Relaxed structures from a DFT study of the reaction N-H* + SiH3(NsBu2) → N-SiH3* + HNsBu2 (first ligand exchange; NsBu2 = di-sec-butylamido) on β-Si3N4(0001) with 6.0 NH2 and 6.0 NH per nm²

They can include metastable forms, forms that only their symmetry keeps from distorting, and reference structures, such as a clean host or a free molecule. Many lattices were held, and may come from another functional. Learned potentials proposed many of the starting structures, and made any amorphous part.

A slab (47 H, 69 N and 46 Si atoms), relaxed in r2SCAN+rVV10 with the first 60 atoms held:
162
Lattice="13.1581 0 0 -6.5791 11.3953 0 0 0 27.5" pbc="T T F"
H 10.907 0.976 6
H 6.859 1.361 6
H 1.971 1.461 6
H 4.328 4.775 6
H 0.28 5.159 6
H 8.55 5.26 6
H -2.251 8.573 6
H 6.859 8.958 6
H 1.971 9.058 6
H 4.546 1.866 6.36
H -0.657 2.727 6.36
H 9.268 3.005 6.359
H -2.033 5.664 6.36
H 5.922 6.525 6.36
H 2.69 6.803 6.359
H 4.546 9.463 6.36
H -0.657 10.323 6.36
H -3.89 10.602 6.359
N 8.772 0 7.197
Si 10.487 0.212 7.197
Si 7.731 1.378 7.197
Si 1.52 2.207 7.197
N -0.203 2.392 7.197
N 4.609 2.426 7.197
N 8.752 2.779 7.197
N 2.193 3.798 7.197
Si 3.908 4.011 7.197
Si 1.152 5.177 7.197
Si 8.099 6.006 7.197
N -1.97 6.225 7.197
N 6.376 6.19 7.197
N 2.173 6.577 7.197
N -4.386 7.597 7.197
Si -2.672 7.809 7.197
Si 7.731 8.975 7.197
Si 1.52 9.804 7.197
N -0.203 9.989 7.197
N 4.609 10.023 7.197
N -4.406 10.375 7.197
N 4.386 0 8.649
N 10.985 1.02 8.649
N 1.97 1.372 8.649
N 6.782 1.406 8.649
Si 5.059 1.591 8.649
Si -1.152 2.42 8.649
Si 9.251 3.586 8.649
N -2.193 3.798 8.649
N 4.406 4.818 8.649
N 0.203 5.205 8.649
N 8.549 5.171 8.649
Si -1.52 5.39 8.649
Si 5.427 6.218 8.649
Si 2.672 7.384 8.649
N 4.386 7.597 8.649
N -2.173 8.617 8.649
N 1.97 8.969 8.649
N 6.782 9.003 8.649
Si 5.059 9.188 8.649
Si -1.152 10.017 8.649
Si -3.908 11.183 8.649
Si 10.493 0.201 10.102
Si 7.738 1.39 10.103
Si 1.505 2.208 10.102
N -0.22 2.391 10.094
N 4.618 2.413 10.094
N 8.76 2.791 10.094
N 2.193 3.799 10.132
Si 3.914 3.998 10.101
Si 1.159 5.189 10.102
Si 8.086 6.007 10.102
N -1.962 6.212 10.094
N 6.361 6.191 10.094
N 2.182 6.59 10.094
N -4.386 7.597 10.132
Si -2.665 7.798 10.102
Si 7.738 8.987 10.102
Si 1.504 9.804 10.101
N -0.219 9.989 10.093
N 4.617 10.01 10.095
N -4.4 10.39 10.094
N 2.193 11.394 10.137
N 4.384 0.002 11.643
N 10.99 1.002 11.556
N 1.95 1.376 11.555
N 6.797 1.419 11.557
Si 5.077 1.586 11.556
Si -1.164 2.409 11.556
Si 9.246 3.601 11.556
N -2.193 3.799 11.646
N 4.412 4.802 11.554
N 0.215 5.223 11.556
N 8.531 5.174 11.555
Si -1.506 5.386 11.556
Si 5.418 6.206 11.555
Si 2.67 7.399 11.554
N 4.388 7.598 11.648
N -2.168 8.6 11.555
N 1.948 8.97 11.557
N 6.795 9.018 11.556
Si 5.077 9.185 11.554
Si -1.166 10.008 11.553
Si -3.913 11.199 11.556
N -0.155 2.428 12.934
N 4.563 2.451 12.936
N 8.755 2.722 12.937
N 6.423 6.221 12.936
N -2.02 6.251 12.937
N 2.191 6.515 12.94
N -0.16 10.029 12.931
N 4.559 10.053 12.934
N -4.405 10.323 12.938
Si 10.477 0.233 13.023
Si 7.72 1.365 13.026
Si 1.538 2.209 13.018
Si 3.9 4.021 13.015
Si 1.145 5.158 13.017
Si 8.118 6.007 13.019
Si -2.682 7.825 13.019
Si 7.724 8.961 13.019
Si 1.53 9.812 13.015
N 2.195 3.799 13.179
N -4.387 7.598 13.182
N 2.193 11.394 13.199
H 4.148 1.818 13.621
H 9.512 2.675 13.621
H -0.493 3.109 13.616
H -2.441 5.618 13.618
H 2.979 6.411 13.586
H 6.085 6.902 13.617
H 4.193 9.413 13.636
H -3.644 10.273 13.618
H -0.5 10.708 13.614
H 1.834 7.937 14.333
N 10.924 1.146 14.417
N 6.717 1.296 14.423
N 2.1 1.378 14.423
N 4.339 4.932 14.417
N 0.143 5.098 14.422
N 8.679 5.174 14.423
N -2.237 8.73 14.421
N 1.994 8.939 14.429
N 6.72 8.893 14.426
H 11.905 1.365 14.528
H 5.32 5.142 14.546
H -0.529 5.844 14.545
H -1.257 8.944 14.548
H 1.793 0.423 14.553
H 6.052 2.041 14.575
H 8.373 4.219 14.556
H 6.078 9.66 14.579
H 10.518 0.813 15.282
H 7.177 1.011 15.277
H 2.032 1.91 15.281
H 3.91 4.615 15.276
H 0.639 4.902 15.282
H 8.624 5.706 15.282
H -2.662 8.413 15.283
H 7.215 8.658 15.277
Si 2.261 9.546 16.001
H 3.625 10.125 16.175
H 1.309 10.624 16.393
H 2.121 8.437 16.979

A free molecule (8 C, 19 H and 1 N atoms), relaxed in r2SCAN+rVV10:
28
pbc="F F F"
H 0.196 -0.13 -1.231
C 0.417 2.092 -2.459
C 0.838 2.356 -1.019
C 0.13 1.478 0.013
C 0.572 1.845 1.421
N 0.441 0.077 -0.267
C -0.181 -0.942 0.584
C -1.704 -0.842 0.664
C 0.282 -2.305 0.071
C -0.12 -3.482 0.949
H -0.671 2.146 -2.568
H 0.745 1.108 -2.808
H 0.856 2.827 -3.138
H 1.919 2.209 -0.911
H 0.63 3.402 -0.767
H -0.955 1.687 -0.074
H 0.43 2.914 1.594
H 1.631 1.605 1.555
H 0.003 1.31 2.185
H 0.231 -0.817 1.594
H -2.147 -0.97 -0.331
H -2.022 0.129 1.053
H -2.12 -1.608 1.323
H 1.372 -2.266 -0.022
H -0.112 -2.449 -0.946
H -1.202 -3.631 0.964
H 0.21 -3.335 1.982
H 0.331 -4.41 0.589
